compound; theory; remark; speed of sound (longitudinal) [km/s]; transverse sound velocity [km/s]
non-crystalline SiBON (30.5 at.% Si, 8.6 at.% B, 34.7 at.% O and 26.2 at.% N); r²SCAN+rVV10; a learned potential made the glass; 7.97; 4.57
non-crystalline Si21.79O59.97B6.78Ba0.97Na6.53K3.96; r²SCAN+rVV10; a learned potential made the glass; 4.65; 2.80
non-crystalline silicon aluminum boron oxide (Si0.39Al0.36B0.25O1.695); r²SCAN+rVV10; "a learned potential made the glass; the cells have voids"; 5.77; 3.35
non-crystalline silicon boron calcium oxide (Si0.71B0.21Ca0.08O1.815); r²SCAN+rVV10; "a learned potential made the glass; the cells have voids"; 5.16; 3.10